Calculated properties

Formula  Space group  Case  Theory  ε_zz (z normal to the (0001) plane) [%]
MoTeSe  R3m  +2% biaxial strain in the (0001) plane  PBE+D3(BJ)  -1.303
CdHgSSe  P3m1  +1% biaxial strain in the (0001) plane  DFT-LDA  -0.959
double perovskite IrLaBa2O6  R-3, No. 148  under biaxial strain of +1.2% in the (0001) plane  DFT (PBE)  -1.354
Ge2SbGaTe5  P3m1, No. 156  under biaxial strain of -1.2% in the (0001) plane  rev-vdW-DF2  1.297
barium metaantimonate  P-31m, No. 162  under biaxial strain of +2.4% in the (0001) plane  DFT (PBE)  -2.057
α-Si3N4  P31c  -3% biaxial strain in the (0001) plane  DFT (PBE)  1.829
MgSiN2  R3m  -1.5% biaxial strain in the (0001) plane  DFT (PBE)  0.493
Sc3In2N5  R-3m  +1.5% biaxial strain in the (0001) plane  DFT (PBEsol)  -0.823